Simulation summary

[SG4] rhombohedral In5Ga2As7 in R3m: bulk modulus K = 59 GPa
[PET-OMat-S (machine-learned potential)] CoPd5 in Cmmm: bulk modulus K = 155 GPa
[hybrid DFT (HSE06)] rhombohedral Lu2SiSe in R-3m: bulk modulus K = 69 GPa
[DFT (r2SCAN)] rhombohedral Mg4Pt2PdIn in R-3m, at the lattice parameters of Mg4Pt2PdAg: bulk modulus K = 123 GPa
[DFT (PBEsol)] tetragonal MnCo2Al3 in I4/mmm: bulk modulus K = 178 GPa
[DFT (r2SCAN)] body-centered cubic niobium: bulk modulus K = 177 GPa; vs experiment: bulk modulus 170.3 GPa (bcc)
[PET-OMat-S (machine-learned potential)] trigonal PbTeWO6 in P3: bulk modulus K = 43 GPa
[SevenNet-l3i5 (machine-learned potential)] monoclinic Sc6SnGeO4 in C2/m: bulk modulus K = 97 GPa
[hybrid DFT (HSE06)] cubic perovskite silver tantalate: bulk modulus K = 228 GPa
[MACE-MPA-0 (machine-learned potential)] orthorhombic Rh2GeAs in Pmc21: bulk modulus K = 155 GPa
[rev-vdW-DF2] BaPbZn2O2S2 in P3m1: bulk modulus K = 65 GPa
[DFT (r2SCAN)] tetragonal Ti3Mo2Al in P4/mmm: bulk modulus K = 152 GPa